Calculations on Pb substituting for Zr (site 1 of 2) in Hf3Zr4TaN8 (space group R-3m) (1 in 8) with OFR2 yield a D(E) averaged from about 0.4 eV below to about 0.4 eV above E_F of 0.349 states/eV per atom.